First-principles data

tetragonal In2Y5As (#140) by r2SCAN meta-GGA → magnitude of the As quadrupole coupling constant 65.1 MHz, maximum arsenic nuclear quadrupole resonance (NQR) frequency 32.5 MHz
trigonal RuKTeO6 (#149) by HSE06 hybrid DFT → calculated energy gap 2.38 eV
monoclinic La3CBr5 (#15) by r²SCAN+rVV10 → occupied Br 4p band centre relative to the VBM -3.32 eV
Ti4CoRh (P4/mmm) by r2SCAN meta-GGA → ωp 3.60 eV, √⟨v_F²⟩ 3.49 ×10⁵ m/s, ρ0 × λ 13.9 ×10⁻¹⁶ Ω m², ħω_p,min 2.05 eV, maximum plasma frequency 4.16 eV, product of resistivity and electron mean free path along the most favourable axis 10.4 ×10⁻¹⁶ Ω m²
monoclinic C11H15NO2 (#4) by r²SCAN+rVV10 → number of electrons in occupied 2p states per C atom 2.8, occupied C 2p band centre relative to the VBM -4.60 eV, number of electrons in occupied 1s states per H atom 0.7, occupied H 1s band centre relative to the VBM -5.31 eV, number of electrons in occupied 2p states per O atom 4.8, occupied O 2p band centre relative to the VBM -3.46 eV
Cs4VS4 (P42/nmc) by r²SCAN+rVV10 shifted to the HSE06 gap → n∞ 1.94, ion-clamped dielectric constant 3.76, refractive index at a wavelength of 589 nm 2.06, long-wavelength Δn 0.015, birefringence at 589 nm 0.121, E_onset (direct absorption, α = 1/μm) 2.06 eV
Na2ZnBe2O4 (C2/m) by r²SCAN shifted to the HSE06 gap → E_onset (direct absorption, α = 1/μm) 5.66 eV, calculated absorption threshold measured from the band-gap energy 1.46 eV, E_onset (direct absorption, α = 10/μm) 6.26 eV, coefficient of direct absorption for 589 nm light 0.00 per μm, maximum theoretical PV efficiency for a 0.5-micrometer-thick absorber (direct absorption only) 0.0 %
tetragonal CuCrCaAs2 (#119) by r2SCAN meta-GGA → Re εr at 633 nm wavelength 6.9, ε2 at 633 nm 9.1